trigonal RbGeO6I [P312, No. 149], neutral Ar(i) center, 27-atom host supercell, chemical potentials taken from the elemental phases by r²SCAN+SOC → formation energy 1.09 eV
tetragonal TaW5Mo4 [P4/mmm, No. 123] by PET-OMAD-S (machine-learned potential) (remark: without LO-TO splitting) → highest zone-center phonon 260 cm-1
monoclinic Hf4Zr3C2N5 [Cm, No. 8], P(C) center (next to 3 Hf and 3 Zr), 1-in-6 replacement by r2SCAN → density of states within about 0.4 eV of the Fermi level 0.283 states/eV per atom
cubic Ag4InBi [F-43m, No. 216], Pb(In) center, 1-in-4 replacement by vdW-DF-cx (remark: doubtful: it includes the strain energy of another functional's geometry) → substitution energy -0.18 eV
hcp Fe [P6_3/mmc, No. 194], Cr(Fe) center, 1-in-36 replacement by PBEsol (remark: doubtful: the cells may be in different spin or electronic states, so their differences needn't come from the stated change) → net spin moment of the cell 0.137 μB
tetragonal FeNi5Ga2 [I4/mmm, No. 139], (100) surface, slab thickness = 5.5 Å by r2SCAN → work function 4.64 eV
tetragonal Ta2MoMn [P4/mmm, No. 123], vanadium atom occupying a tantalum lattice site, 1-in-16 replacement by SevenNet-l3i5 (machine-learned potential) → substitution energy 0.31 eV
tetragonal Rb4HfTe4 [I-42m, No. 121], (110) surface, slab thickness = 5.2 Å by r²SCAN+SOC (remark: doubtful: it includes the strain energy of another functional's geometry) → surface energy 0.22 J/m2
cubic LaYRuCu [F-43m, No. 216], (110) surface, slab thickness = 4.9 Å by r²SCAN+SOC (remark: doubtful: it includes the strain energy of another functional's geometry) → surface energy 0.79 J/m2
monoclinic Ag2GeS3 [Cm, No. 8], Mg(Ag) center, 1-in-12 replacement by PBEsol (remark: doubtful) → substitution energy -1.76 eV
tetragonal HfNb5Mn4Ru2 [I4mm, No. 107], well-separated dopants by r2SCAN → shortest distance between the two Hf atoms 5.351 Å
orthorhombic Ag11CuSn3Sb [Pmm2, No. 25], neutral V(Sn) center (next to 12 Ag), simulation box of 32 atoms by HSE06 → density of states within about 0.4 eV of the Fermi level 0.248 states/eV per atom
Nb2CrPt9 [P4/mmm], neutral Cr-on-Pt antisite (site 2 of 4), 24-atom cell by PBEsol+DMFT → largest lasting moment of a d shell in the paramagnet 4.270 μB, largest instantaneous moment of a d shell 4.364 μB
tetragonal Ca2RuIr3Si4 [P-4m2, No. 115], Y(Ca) center, 1-in-8 replacement by LDA → density of states within about 0.4 eV of the Fermi level 0.467 states/eV per atom
orthorhombic Ca3La3Sn4 [Amm2, No. 38], Y(La) center (site 1 of 2), 1-in-9 replacement by r2SCAN → lattice constant a 4.734 Å, lattice constant b 11.69 Å, lattice constant c 11.63 Å, mean distance from the doped site to its 6 nearest neighbours 3.346 Å, change in volume per atom -1.023 %
RuNbO4 [P-421m], (100) surface, 9.6 Å film by PBEsol → work function 6.09 eV
monoclinic TiAlTa2C4 [P2/m, No. 10], neutral V(Ta) center (site 2 of 2), 32-atom host supercell, chemical potentials taken from the elemental phases by HSE06 (remark: doubtful: it includes the strain energy of another functional's geometry) → formation energy 7.82 eV
monoclinic Ti2W2C3 [C2/m, No. 12] by PBEsol (remark: without LO-TO splitting) → highest zone-center phonon 763 cm-1
La3ZrO [Pm-3m], neutral O vacancy, 40-atom cell by r2SCAN → density of states within about 0.4 eV of the Fermi level 1.056 states/eV per atom
monoclinic ordered PbSnS0.5Te1.25Se0.25 [P2/m, No. 10] by PET-MAD-S 1.6 (machine-learned potential) → volume 31.1 Å³/atom
LiAgC2 [P-6m2], (11-20) surface, 7.5 Å film by HSE06 → calculated smallest direct gap 2.475 eV
orthorhombic IrPTe [Pca2_1, No. 29], (010) surface, slab thickness = 6.1 Å by r2SCAN → ionization potential 5.26 eV
orthorhombic ordered Zr3Al0.5Ga0.5N [Amm2, No. 38] by r2SCAN → density of states within about 0.4 eV of the Fermi level 0.544 states/eV per atom, energy of mixing from Zr3AlN and Zr3GaN in the Cmcm structure 0.070 meV/atom
monoclinic In4Al2N3P3 [Cm, No. 8], neutral V(In) center (next to 1 N and 3 P), simulation box of 36 atoms by HSEsol → density of states within about 0.4 eV of the Fermi level 0.079 states/eV per atom
monoclinic Pb5SnTe6 [C2/m, No. 12], (010) surface, slab thickness = 6.8 Å by WC → work function 4.08 eV
Ba5Al5P [P-6m2], neutral Ba vacancy (9-fold site), 44-atom cell by MS-PBEl → density of states within about 0.4 eV of the Fermi level 0.296 states/eV per atom
monoclinic ordered CdS0.25Se0.75 [C2/m, No. 12] by HSE12s → calculated smallest direct gap 0.619 eV
FePd2Cu [I4/mmm], (100) surface, 5.8 Å film by PBEsol → work function 4.83 eV
monoclinic Cu2Sb2S5 [C2/m, No. 12] by rVV10 → volume 22.7 Å³/atom
BaPd2Al9 [P6/mmm], Ni substituting for Pd, 1 in 4 by LDA → density of states within about 0.4 eV of the Fermi level 0.346 states/eV per atom
cubic TaCoCuAl [F-43m, No. 216], Mn(Co) center, 1-in-8 replacement by TASK (remark: doubtful: the moment doesn't fit the electron count, so bands are partly filled on this k-mesh) → net spin moment of the cell 4.331 μB, largest spin moment on one atom 2.047 μB
tetragonal Co2Cu2Al [I4/mmm, No. 139], (001) surface, slab thickness = 21.3 Å by BEEF-vdW → work function 4.69 eV